Pd4AgAuSn2 (space group P4/nmm, #129), (2+2) SL
functional: DFT-r2SCAN
density: 11.94 g/cm^3
average nearest-neighbor distance ⟨d_NN⟩: 2.796 angstrom
unit-cell edge length a: 4.519 angstrom
unit cell dimension c: 13.19 angstrom
mean separation ⟨d⟩ between gold and its 8 closest neighbors: 2.800 angstrom
mean separation ⟨d⟩ between silver and its 8 closest neighbors: 2.794 angstrom

Nb2V2PdIn (space group Cmm2), 2 + 2 superlattice
functional: DFT-r2SCAN
density: 8.614 g/cm^3
average nearest-neighbor distance ⟨d_NN⟩: 2.655 angstrom
unit-cell edge length a: 3.368 angstrom
lattice constant b: 13.72 angstrom
unit cell dimension c: 8.491 angstrom
mean separation ⟨d⟩ between niobium and its 14 closest neighbors: 2.980 angstrom

GePbC (space group I41md, #109)
functional: DFT-PBEsol
remark: doubtful: the cell's symmetry or starting geometry may have kept it from a lower structure
density: 8.059 g/cm^3
average nearest-neighbor distance ⟨d_NN⟩: 2.095 angstrom
unit-cell edge length a: 3.402 angstrom
unit cell dimension c: 20.78 angstrom
mean separation ⟨d⟩ between lead and its 2 closest neighbors: 2.362 angstrom

TiNbC (space group P3m1, #156), (3+3) SL
functional: DFT-r2SCAN
density: 6.184 g/cm^3
average nearest-neighbor distance ⟨d_NN⟩: 2.155 angstrom
unit-cell edge length a: 3.097 angstrom
unit cell dimension c: 14.82 angstrom
mean separation ⟨d⟩ between titanium and its 3 closest neighbors: 2.134 angstrom
mean separation ⟨d⟩ between niobium and its 3 closest neighbors: 2.186 angstrom

ordered Cs0.5Rb0.5HTe (space group P21/m, #11), (2+2) SL
functional: DFT-HSE06
density: 3.404 g/cm^3
average nearest-neighbor distance ⟨d_NN⟩: 2.240 angstrom
unit-cell edge length a: 5.147 angstrom
lattice constant b: 5.910 angstrom
unit cell dimension c: 15.37 angstrom
conventional-cell β: 97.05 deg

Mo2Ag2CuAl3 (space group P4mm, #99)
functional: DFT-r2SCAN
density: 7.563 g/cm^3
average nearest-neighbor distance ⟨d_NN⟩: 2.688 angstrom
unit-cell edge length a: 3.812 angstrom
unit cell dimension c: 8.344 angstrom
mean separation ⟨d⟩ between molybdenum and its 12 closest neighbors: 2.783 angstrom

ZrTaV2GeSi (space group Pm, #6), (2+2) SL
functional: DFT-r2SCAN
density: 8.395 g/cm^3
average nearest-neighbor distance ⟨d_NN⟩: 2.576 angstrom
unit-cell edge length a: 7.154 angstrom
lattice constant b: 3.619 angstrom
unit cell dimension c: 7.255 angstrom
conventional-cell β: 90.08 deg

HfCoB3 (space group Cmcm, #63)
functional: DFT-r2SCAN
density: 9.869 g/cm^3
average nearest-neighbor distance ⟨d_NN⟩: 1.961 angstrom
unit-cell edge length a: 3.300 angstrom
lattice constant b: 17.77 angstrom
unit cell dimension c: 3.098 angstrom
mean separation ⟨d⟩ between hafnium and its 12 closest neighbors: 2.460 angstrom

La2Au8InAg (space group P-4m2, #115), (1+1) SL
functional: DFT-r2SCAN
density: 13.76 g/cm^3
average nearest-neighbor distance ⟨d_NN⟩: 2.939 angstrom
unit-cell edge length a: 5.589 angstrom
unit cell dimension c: 8.024 angstrom
mean separation ⟨d⟩ between silver and its 16 closest neighbors: 3.313 angstrom
mean separation ⟨d⟩ between indium and its 16 closest neighbors: 3.345 angstrom

ScCo2AlGa (space group Cmme, #67), (2+2) SL
functional: DFT-r2SCAN
density: 5.768 g/cm^3
average nearest-neighbor distance ⟨d_NN⟩: 2.433 angstrom
unit-cell edge length a: 5.619 angstrom
lattice constant b: 9.469 angstrom
unit cell dimension c: 11.23 angstrom
mean separation ⟨d⟩ between gallium and its 5 closest neighbors: 2.316 angstrom

Ac2H2ClFI2 (space group R3m, #160), (1+1) SL
functional: r2SCAN+D3(BJ)
density: 6.169 g/cm^3
average nearest-neighbor distance ⟨d_NN⟩: 2.766 angstrom
unit-cell edge length a: 4.265 angstrom
unit cell dimension c: 39.19 angstrom
mean separation ⟨d⟩ between chlorine and its 6 closest neighbors: 2.998 angstrom
mean separation ⟨d⟩ between fluorine and its 6 closest neighbors: 2.635 angstrom

NbSeS (space group R-3m, #166), (4+4) SL
functional: r2SCAN+D3(BJ)
density: 5.376 g/cm^3
average nearest-neighbor distance ⟨d_NN⟩: 2.534 angstrom
unit-cell edge length a: 3.415 angstrom
unit cell dimension c: 74.83 angstrom
mean separation ⟨d⟩ between sulfur and its 3 closest neighbors: 2.481 angstrom
mean separation ⟨d⟩ between selenium and its 3 closest neighbors: 2.588 angstrom

K4Sn2Ge2As2SbP (space group Cm), 1 + 1 superlattice
functional: DFT-r2SCAN
density: 3.849 g/cm^3
average nearest-neighbor distance ⟨d_NN⟩: 2.868 angstrom
unit-cell edge length a: 26.27 angstrom
lattice constant b: 4.068 angstrom
unit cell dimension c: 7.051 angstrom
conventional-cell β: 105.5 deg

ordered Mg0.5Cd0.5At2 (space group I-4, #82), (1+1) SL
functional: DFT-HSE06
density: 5.571 g/cm^3
average nearest-neighbor distance ⟨d_NN⟩: 2.854 angstrom
unit-cell edge length a: 6.885 angstrom
mean separation ⟨d⟩ between magnesium and its 4 closest neighbors: 2.843 angstrom
mean separation ⟨d⟩ between cadmium and its 4 closest neighbors: 2.906 angstrom

Ni2BiSb (space group Amm2)
functional: DFT-r2SCAN
density: 10.52 g/cm^3
average nearest-neighbor distance ⟨d_NN⟩: 2.619 angstrom
unit-cell edge length a: 3.952 angstrom
lattice constant b: 3.640 angstrom
unit cell dimension c: 9.840 angstrom
mean separation ⟨d⟩ between bismuth and its 7 closest neighbors: 2.784 angstrom

MoWIrPt5 (space group Cm), 2 + 2 superlattice
functional: DFT-r2SCAN
density: 19.79 g/cm^3
average nearest-neighbor distance ⟨d_NN⟩: 2.702 angstrom
unit-cell edge length a: 9.613 angstrom
lattice constant b: 5.499 angstrom
unit cell dimension c: 9.189 angstrom
conventional-cell β: 90.01 deg

CrFeSiGe (space group P4/nmm, #129), (1+1) SL
functional: DFT-PBEsol
density: 7.441 g/cm^3
average nearest-neighbor distance ⟨d_NN⟩: 2.439 angstrom
unit-cell edge length a: 4.028 angstrom
unit cell dimension c: 5.736 angstrom
mean separation ⟨d⟩ between silicon and its 8 closest neighbors: 2.435 angstrom
mean separation ⟨d⟩ between germanium and its 8 closest neighbors: 2.511 angstrom

GdLuO3 (space group P3m1, #156), (1+1) SL
functional: DFT-PBEsol
density: 9.546 g/cm^3
average nearest-neighbor distance ⟨d_NN⟩: 2.252 angstrom
unit-cell edge length a: 3.637 angstrom
unit cell dimension c: 5.774 angstrom
mean separation ⟨d⟩ between gadolinium and its 7 closest neighbors: 2.372 angstrom
mean separation ⟨d⟩ between lutetium and its 7 closest neighbors: 2.340 angstrom

ordered Ta0.5Nb0.5MnFe (space group Pmma, #51), (2+2) SL
functional: DFT-r2SCAN
density: 10.84 g/cm^3
average nearest-neighbor distance ⟨d_NN⟩: 2.487 angstrom
unit-cell edge length a: 4.667 angstrom
lattice constant b: 4.846 angstrom
unit cell dimension c: 6.714 angstrom
mean separation ⟨d⟩ between niobium and its 16 closest neighbors: 2.819 angstrom

Au2In2Bi (space group P3m1, #156)
functional: DFT-r2SCAN
density: 10.88 g/cm^3
average nearest-neighbor distance ⟨d_NN⟩: 2.843 angstrom
unit-cell edge length a: 4.496 angstrom
unit cell dimension c: 7.260 angstrom
mean separation ⟨d⟩ between bismuth and its 11 closest neighbors: 3.344 angstrom

Cr10SnGe (space group Cmmm), 1 + 1 superlattice
functional: DFT-r2SCAN
density: 8.103 g/cm^3
average nearest-neighbor distance ⟨d_NN⟩: 2.425 angstrom
unit-cell edge length a: 4.044 angstrom
lattice constant b: 8.835 angstrom
unit cell dimension c: 8.160 angstrom
mean separation ⟨d⟩ between tin and its 14 closest neighbors: 2.717 angstrom

YPtNiIn (space group P63mc, #186)
functional: DFT-r2SCAN
density: 10.01 g/cm^3
average nearest-neighbor distance ⟨d_NN⟩: 2.749 angstrom
unit-cell edge length a: 4.485 angstrom
unit cell dimension c: 8.713 angstrom
mean separation ⟨d⟩ between nickel and its 11 closest neighbors: 2.881 angstrom

Co4Al4GaGe (space group P-3m1, #164), (1+1) SL
functional: DFT-r2SCAN
density: 6.080 g/cm^3
average nearest-neighbor distance ⟨d_NN⟩: 2.403 angstrom
unit-cell edge length a: 3.964 angstrom
unit cell dimension c: 9.754 angstrom
mean separation ⟨d⟩ between germanium and its 6 closest neighbors: 2.388 angstrom
mean separation ⟨d⟩ between gallium and its 6 closest neighbors: 2.393 angstrom

Ag4SiGeS2Te4 (space group Cm), 2 + 2 superlattice
functional: DFT-HSE06
density: 5.546 g/cm^3
average nearest-neighbor distance ⟨d_NN⟩: 2.451 angstrom
unit-cell edge length a: 7.431 angstrom
lattice constant b: 13.26 angstrom
unit cell dimension c: 13.45 angstrom
conventional-cell β: 90.00 deg